At the r²SCAN level, Sc7Au2S2 in Imm2 shows a mean atomic volume of 20.2 Å³/atom.

At the r²SCAN level, Y2CuAl3 in P3m1 shows a mean atomic volume of 20.6 Å³/atom.

According to r²SCAN, Pd5Ag7 in C2/m has a mean atomic volume of 16.2 Å³/atom.

At the r²SCAN level, Hf3ZrBN3 in Pm-3m shows a mean atomic volume of 12.2 Å³/atom.

According to r2SCAN+U, Li4Ni3Cr3Te2O16 in Cm has a mean atomic volume of 10.1 Å³/atom.

At the r²SCAN level, Ca5Ni17Ge8 in Amm2 shows a mean atomic volume of 14.8 Å³/atom.

At the r2SCAN+rVV10 level, Ag2TeI8 in C2/m shows a mean atomic volume of 41.0 Å³/atom.

At the r2SCAN+rVV10 level, Li4Tb3DyTe8 in R-3m shows a mean atomic volume of 28.4 Å³/atom.

According to r²SCAN, Ti5Si in Cmmm has a mean atomic volume of 16.2 Å³/atom.

According to r²SCAN, TaNb6Ga in Pm-3 has a mean atomic volume of 17.8 Å³/atom.

At the r2SCAN+rVV10 level, NbVW2S8 in Pmm2 shows a mean atomic volume of 18.3 Å³/atom.

At the r2SCAN+rVV10 level, Nb2PTe2 in R-3m shows a mean atomic volume of 23.2 Å³/atom.

At the r2SCAN+rVV10 level, C35H27N3O2 in C2 shows a mean atomic volume of 9.7 Å³/atom.

According to r2SCAN+rVV10, Er2OBr3 in C2/m has a mean atomic volume of 24.4 Å³/atom.

At the r²SCAN level, Ni2SbTe in P-6m2 shows a mean atomic volume of 17.7 Å³/atom.

At the r²SCAN level, TlCuMnTeSe2 in P2_1/m shows a mean atomic volume of 24.1 Å³/atom.

According to r2SCAN+rVV10, BaGeF4 in P4/nmm has a mean atomic volume of 15.4 Å³/atom.

According to r²SCAN, Ba8Zn in Fmmm has a mean atomic volume of 60.0 Å³/atom.

According to r²SCAN, AcInTeO6 in P-31c has a mean atomic volume of 15.1 Å³/atom.

According to r²SCAN, Mg2TiPd8 in C2/m has a mean atomic volume of 15.2 Å³/atom.

According to r²SCAN, SrPtAuGa2 in P4/nmm has a mean atomic volume of 20.5 Å³/atom.

At the r²SCAN level, YAu6In2 in C2/m shows a mean atomic volume of 19.6 Å³/atom.

According to r²SCAN, Pd6PtAg5 in Immm has a mean atomic volume of 15.8 Å³/atom.

According to r2SCAN+rVV10, BaIn2PaCl8 in Pmmm has a mean atomic volume of 30.1 Å³/atom.